## aluminum nitride, complex of Al-site Hf and a N monovacancy, charge +1, spin 1/2, about Cs symmetry, nucleus: N with 4 Al at 1.86 to 1.91 Å, 4.23 Å from the atom with the most spin, mean of 2 alike
r2SCAN on HSE06 geometries results
remark: in a test radical the isotropic part was over 25% off the all-electron value
isotropic ¹⁴N hfcc: 2.40 MHz
dipolar hyperfine coupling T of ¹⁴N (A∥ = A_iso + 2T): 0.50 MHz